Simulation summary

Calculations on Ta₂Mn₄O₉ (P3̄c1) with r2SCAN+U yield a formation energy of -2.6 eV per atom.
With DFT-r2SCAN, we obtain for SrIr2BeB (C2/c) a formation energy of -0.6 eV per atom.
Calculations on Au6AlS2 (P21/m) with DFT-r2SCAN yield a formation energy of -0.2 eV per atom.
Calculations on Y₁₂Tb₄As₁₅Te (Im3̄m) with r2SCAN+rVV10 yield a formation energy of -1.8 eV per atom.
With r2SCAN+rVV10, we obtain for BiTlO₃ (Pcca) a formation energy of -1.0 eV per atom.
Calculations on SrPbSnTeSe2 (Cm) (no spin) with r2SCAN+rVV10 yield a formation energy of -1.1 eV per atom.
Calculations on Au₇Cu₁₁Si₂ (Cm) with DFT-r2SCAN yield a formation energy of 0.0 eV per atom.
Calculations on GdTi16Ge15O48 (P1) with r2SCAN+U+rVV10 yield a formation energy of -2.5 eV per atom.
With r2SCANh, we obtain for LaBa₃LiSi₂N₆ (Cc) a formation energy of -1.2 eV per atom.
Calculations on WC-type MoN (P-6m2) with DFT-r2SCAN yield a formation energy of -0.4 eV per atom. In the lab, MoN (phase not stated) shows a formation enthalpy of -70 kJ/mol.
Calculations on Sc12AlSe16 (P-4m2) with DFT-r2SCAN yield a formation energy of -1.8 eV per atom.
With DFT-r2SCAN, we obtain for GdCuGe24Si32P5H (P1) a formation energy of 0.0 eV per atom.
Calculations on PdTi₃Sb₇ (Pnma) with DFT-r2SCAN yield a formation energy of -0.4 eV per atom.
With HSE06+D3, we obtain for MgCuLiGeS₄ (I4̄) a formation energy of -1.0 eV per atom.
With DFT-r2SCAN, we obtain for Na2BiNbO6 (R3) a formation energy of -2.0 eV per atom.
Calculations on Sn₂AlLiF₁₂ (P1̄) with DFT-r2SCAN yield a formation energy of -3.0 eV per atom.